First-principles data

r²SCAN run on Sr2CuGa (space group R3m) finished: mass density = 3.81 g/cm3, E_hull (compound itself excluded from the hull) = 17 meV/atom, E_coh per atom = 2.86 eV/atom, DOS at E_F = 0.71 per eV per atom